Simulation summary

Sc2Ti2O7 [Fd-3m, no. 227] was studied in HSE06, where its volume equals 10.6 A^3/atom.